First-principles data

Al on Ga's site in ZnInGaO4 in R3m (ordered model, neutral, 1e20 defects/cm³, 300 K, relaxation-time approximation) was studied in PBEsol (partly with r2SCAN force constants) + T-matrix and Boltzmann transport (remark: the same calculation in r2SCAN missed its lab check; the real, disordered material conducts heat much less well), where its phonon mean-free-path threshold below which 50% of heat conduction occurs equals 160 nm.
the reaction Ru(cyclo[C(CH2CH2)CHCHCHCH])(dmpd)* → Ru(dmpd)* + cyclo[C(CH2CH2)CHCHCHCH]* on Ru(10-11) (dmpd: 2,4-dimethylpentadienyl) was studied in harmonic transition-state theory on rev-vdW-DF2 (remark: this method missed its lab check on barriers; an adsorbate's ring lies on the surface, and has nearly left its metal), where its log10(k<sub>1</sub>/s⁻¹), forward step, T = 200 °C equals 10.0, its log10(k<sub>1</sub>/s⁻¹), forward step, T = 300 °C equals 10.5 and its log10(k<sub>1</sub>/s⁻¹), forward step, T = 400 °C equals 10.9.
Within TASK on r2SCAN geometries, F-43m InSb containing 4.5×10²⁰ cm⁻³ of Si_Sb defects (3.12% of Sb sites) (neutral dopants in a periodic supercell, lattice constants fixed at the undoped r2SCAN+rVV10 values, without SOC) (remark: not checked against measurements) is found to have a doping-induced valence band edge shift (aligned at the host cores) of 0.046 eV, a valence-band-edge spectral weight after doping of 99 %, a projection of the VBM state onto Si of 1.5 %, an energy shift of the bottom of the conduction band on doping, with the cores of the host atoms lined up of 0.056 eV, a CBM spectral weight of 100 % and a percentage contribution of silicon to the conduction band minimum (CBM) of 1.4 %.
Within HSE06, substitutional F on the Se site in a freestanding puckered SnSe monolayer (remark: such values missed their lab check) is found to have a (+1/-1) defect level above the top of the valence band of 1.11 eV, a (+1/-1) defect level below the bottom of the conduction band of 0.49 eV and a vacuum-referenced (+1/-1) charge transition level of -3.66 eV.
Within HSE06, Cr at an interstitial site (Cr<sub>i</sub>) in sinoite (disilicon dinitride oxide) (at the energy minimum of the migration path) (remark: a rival form or path lies close; not checked against measurements) is found to have a relaxation volume in charge state +2 with the Fermi level at the valence band maximum of -6.8 Å³ and a relaxation volume in charge state +2 with the Fermi level at the conduction band minimum of 11.7 Å³.
Within HSE06, a vacancy–Ta defect pair (V<sub>O</sub>–Ta<sub>Zr</sub>) in monoclinic zirconium(IV) oxide in P2<sub>1</sub>/c (charge 0, spin 1/2, on the O site with 4 Zr at a mean 2.21 Å, about C1 symmetry, nucleus: Zr with 6 O at 2.08 to 2.22 Å, 3.34 Å from the atom with the most spin) (remark: not checked against measurements) is found to have a ⁹¹Zr quadrupole coupling constant C<sub>Q</sub> of -40.8 MHz and a quadrupolar asymmetry parameter η<sub>Q</sub> of 0.71.
Within DD-PBE0 on HSE06 geometries, N on O's site next to Zr on Hf's site in monoclinic HfO2 in P21/c (charge 0, spin 1/2, on the O site with 3 Hf at a mean 2.08 Å, about C1 symmetry, nucleus: O with 1 Zr at 2.04 Å and 2 Hf at 2.05 to 2.15 Å, 2.79 Å from the atom with the most spin) (remark: this charge is never the stable one; the sign means little, as η is near 1) is found to have an eQV_zz/h at the ¹⁷O nucleus of 0.83 MHz.
Within r2SCAN, an extra Nb atom in amorphous Cu50Zr50 (relaxed from the largest voids, mean over sites) (remark: a learned potential made the glass) is found to have an atoms-in-molecules (AIM) charge on Nb in its relaxed site of -0.55 e, a Bader atomic volume of Nb in the relaxed resting position of 22.4 Å³, a local magnetic moment of Nb in the relaxed position of 0 μB and a shortest interatomic distance from Nb after relaxation of 2.55 Å.